Simulation summary

| crystal | symmetry | case | functional | remark | result |
|---|---|---|---|---|---|
| SiN:H (amorphous, H content 20 at.%, model Si44N62H26) | - | reaction Si-N + H2 → Si-H + H-N of one molecule with one Si-N bond, for the bond with the lowest-lying transition state identified | rev-vdW-DF2 on r2SCAN+rVV10 geometries | barely checked against measurements; the glass is a bond-switching model; probably about 0.2 eV too low, to judge by coupled cluster on molecules; the attacked bond doesn't fully break | activation barrier ΔE‡ referenced to the molecule's most stable precursor state at the bond 1.19 eV |
| free-standing (-111) slab of monoclinic (P21/c) ZrO2 with 6 cation layers | - | bare, doped with 2 N for O and 1 O vacancy per 44 Å² cell, dopants in the outermost cation layer | PBEsol on r2SCAN+rVV10 geometries | not checked against measurements | energy to dissolve nitrogen, consuming NH3 and producing H2O 2.406 eV per N; doping-induced change in the vacuum level difference (dopant-side surface minus opposite surface) -0.83 eV |
| Au_4 on TiN(111) whose next N layer is fully replaced by NH | - | adsorption only, no surface reaction | r2SCAN+rVV10 | this method missed its lab check; a larger cell may hold a lower, longer shape; an idealized termination | energy of the heaped or upright form less the flat-lying form -0.11 eV |
| Si-N cleavage reaction in silicon nitride wet etching by aqueous H2F3⁻ (model cluster SiF3-NHSiH3) | - | 3 extra explicit H2O, [etchant] = 1 M, associative pathway | B3LYP-D4/C-PCM | this method missed its lab check; ωB97M-V's Si-N barriers are far below those from measured etch rates | Gibbs free energy increase at 25 °C between the two points that define the ωB97M-V barrier 40.0 kJ mol⁻¹ |
| model SiOCH: methylated a-SiO2, 2.8 Si-CH3 nm⁻², 1.4 OH nm⁻² | - | methoxytrimethylsilane adsorbed, 1.45 nm² supercell | ωB97M-V//r2SCAN+rVV10 | not checked against measurements; one patch of a glass that a learned potential made; the slab may have a lower form | adsorption energy for molecular (undissociated) adsorption, negative if favorable -0.91 eV |
| an extra Ca atom in amorphous AlN | - | Fermi level at mid-gap | r2SCAN+rVV10 on r2SCAN geometries | not checked against measurements; a learned potential made the glass | equilibrium charge state 2 e |
| SiClF3 adsorbed on Si-terminated ZrSi2(021) (axes c < a < b) | - | - | r2SCAN+rVV10//rev-vdW-DF2 | the same calculation in rev-vdW-DF2 missed its lab check on binding energies | adsorption Gibbs free energy ΔG_ads(T, p) at T = 200 °C and p = 10 Pa, harmonic approximation 0.88 eV; adsorption Gibbs free energy ΔG_ads(T, p) at T = 300 °C and p = 10 Pa, harmonic approximation 1.10 eV; adsorption Gibbs free energy ΔG_ads(T, p) at T = 400 °C and p = 10 Pa, harmonic approximation 1.33 eV |
| glassy SiO_x at x = 1.5 (Si44O66 structural model) | - | reaction Si-O + H2O → Si-OH + H-O of one molecule with one Si-O bond, initial adsorbate-free structure, one representative bond, r = 1.63 Å, attacked atom Si (neighbors O ×4), leaving atom O (neighbors Si ×2, bond angle 156°) | r2SCAN+rVV10 | the glass is a bond-switching model | partial charge of the attacked silicon from Bader analysis 3.27 e; AIM charge on the departing oxygen atom -1.64 e |
| cubic Ru-Al compound RuAl | Pm-3m | step along [011] on the Al-terminated (100) surface, unreconstructed, one layer high, from the vicinal (5 -1 1) surface with terraces 10.5 Å wide, third lowest-energy edge termination in PBEsol at midway chemical potentials, whose least coordinated atom is Al with 7 neighbours, with 1 fewer Al atom per period than the crystal and its terraces would have | PBEsol | - | reduction in step energy per period due to relaxation -317 meV; excess broken bonds over the flat terrace per repeat unit of the step edge (bond length ≤ 3.09 Å) 4; repeat distance along the step 4.21 Å; ledge height 2.98 Å |
| TiO2:Al (rutile, 2 Al_Ti + 1 V_O in 16 f.u.) | - | single SQS, relaxed to zero stress, space group Cm, ideal rutile axes a ≤ b, single domain, 0 K, constant strain | LDA | the same calculation in r2SCAN+rVV10 missed its lab check; the cell is polar, so this may be a frozen ferroelectric's response; undoped rutile TiO2 comes out much too soft | ⟨ε_s⟩ 126; static κ along the a axis 112; zero-frequency dielectric constant for E ∥ b 112; static permittivity parallel to the c axis 156 |
| bcc Mo Σ13(510)[001] symmetric tilt GB with Cl solute | - | Mo-site substitution, solute areal density 1.32 nm⁻² | r2SCAN | - | nearest-neighbour Cl–Mo spacing (minimum) 2.33 Å; Bader-analysis charge state of the chlorine solute (negative = electrons gained) -0.80 e; increase in normal expansion over the pure, solute-free grain boundary 0.03 Å |
| tetragonal SrTiO3 | I4/mcm | zinc substitutional on titanium, defect charge of -2 | r2SCAN | such values missed their lab check, which had only other elements | initial-state Sr 3d core-level shift (CLS) in binding energy vs. pristine bulk, mean over 4 atoms 3.3 Å from the defect centre 0.07 eV; initial-state Sr 3d core-level shift (CLS) in binding energy vs. pristine bulk, mean over 4 atoms 3.4 Å from the defect centre 0.07 eV; initial-state Ti 2p core-level shift (CLS) in binding energy vs. pristine bulk, mean over 6 atoms 3.9 Å from the defect centre -0.29 eV |
| thermal ALD of IrSi on Si-terminated IrSi(011) (axes b < a < c) from Ir(Me-amd)(CO)2, then SiH2I2 | - | doses: 10 Pa for 2 s then 100 Pa for 10 s, with 5 s purges, Me-amd: N,N'-dimethylacetamidinate | a mean-field microkinetic model on optB88-vdW//rev-vdW-DF2 (worse than guessing on published processes) | this model missed its lab check; growth from the precursor alone may be false; the precursor already loosens a ligand as it lands; the model has no sink for the precursor's carbon, so any that stays limits growth; some by-products' volatility is assumed; unlimited, CVD-like growth from an endless supply of gas, with solid C favoured; the amount may depend on the film's assumed reach | net number of Ir atoms deposited per unit area per cycle at 300 °C 420 atoms/nm²; net number of Si atoms deposited per unit area per cycle at 300 °C 350 atoms/nm² |
| amorphous indium gallium oxide with an atomic In:Ga ratio of 1:1 | - | O atom (neighbours Ga at 1.86 Å (which has 5 O), In at 2.05 Å (5 O), In at 2.24 Å (6 O)), melt-quench model no. 3, without defects, 1 eV smearing, energy calibration from the experimental ZnO peak position | r2SCAN with half a core hole | such values missed their lab check; a learned potential made the glass | oxygen K-edge XAS onset (0.25 Mb cross-section threshold) 531.19 eV; normalized first moment of the O K-edge XAS spectrum over 528–548 eV 539.07 eV; O K-edge XANES peak energy (peak 1 of 4) 532.5 eV; O K-edge NEXAFS peak energy (2nd peak out of 4) 534.4 eV; O K-edge absorption peak energy (3rd of 4 peaks) 539.9 eV; 4th peak energy in O K-XANES (of 4 peaks) 546.2 eV |
| N_O in amorphous In-Ga-Zn-O (In:Ga:Zn = 3:1:1) | - | in place of an O atom that was bonded to four In atoms at 2.12, 2.24, 2.34 and 2.37 Å | DD-PBE0 | a learned potential made the glass; not checked against measurements, and a related check on crystals missed; one site in one model | energy of the oxygen vacancy filling reaction with half a molecule of N2 (defect charge 0 unfilled and -1 filled, Fermi level at the conduction band minimum, negative if favoured) 0.51 eV; energy of the oxygen vacancy filling reaction with half a molecule of N2 (defect charge +2 unfilled and -1 filled, Fermi level at the conduction band minimum, negative if favoured) 0.87 eV |
| gas-phase reaction Ir(CO)3(NO) → Ir(CO)2(NO) + CO | - | - | CCSD(T)//PBE0-D3(BJ) | not checked against measurements | BDE at 298 K 113.2 kJ mol⁻¹ |